monoclinic ordered GeSe0.5Te0.5 in P2_1/m / HSE06@PBE / theoretical bandgap energy 0.91 eV
CaSi, film with its surfaces parallel to the (001) planes, film thickness ~10 Å / GGA-PBE (remark: doubtful) / DOS near EF (about ±0.2 eV) 0.241 states/eV per atom
monoclinic NbOI2 in C2, 2D slab, 2 monolayers / PBE+D3(BJ) / mean NN distance 2.347 Å / vertical distance between the top and bottom atoms 11.93 Å / mean interlayer d-spacing 7.331 Å
delta-HfN / DFT-LDA / DOS near EF (about ±0.2 eV) 0.301 states/eV per atom / average electron speed at the Fermi level 11.00 10⁵ m/s
monoclinic ZrPtP2F2 in Pm, 2D slab, layer number N = 1 / rev-vdW-DF2 (remark: doubtful) / WF 4.99 eV
anatase HfO2 / DFT-LDA (remark: doubtful: it includes the strain energy of another functional's geometry) / formation enthalpy -3.91 eV/atom [expt.: HfO2 (monoclinic, P21/c): formation enthalpy = -1144.7 kJ/mol (298 K)]
monoclinic PbSnO2 in P2_1/m, 2D slab, layer number N = 1 / HSE06@PBE / ionization energy 5.33 eV
hexagonal MgSnN2 in P-6m2, neutral N vacancy (V(N)) (next to 2 Mg and 3 Sn), 32-atom simulation cell / GGA-PBE / average outward displacement of the defect's nearest neighbors 0.004 Å / max. displacement of host atoms 0.084 Å
rhombohedral La2TiBiO6 in R3, Sn atom occupying a Ti lattice site (Sn(Ti)), 1 out of 4 / RPBE (remark: doubtful: the moment doesn't fit the electron count, so bands are partly filled on this k-mesh) / theoretical largest gap near EF 1.542 eV / theoretical electronic gap between occupied and empty levels 0.000 eV
monoclinic ordered Hf0.8Zr0.2S2 in C2/m, 2D slab, layer number N = 1 / SevenNet-0+D3(BJ) (machine-learned potential) / cleavage energy 0.42 J/m^2
orthorhombic TiMo2 in Fmmm, (0 1 0)-oriented surface, 9.1 Å thick / GGA-PBE / mean NN distance 2.686 Å / slab thickness d between the centres of the outermost atoms 6.864 Å / min. internuclear distance 2.641 Å
Ag, (0 0 1)-oriented surface, 8.3 Å thick / DFT-LDA / WF 4.60 eV [expt.: work function = 4.64 eV (fcc, single crystal, (001) face)]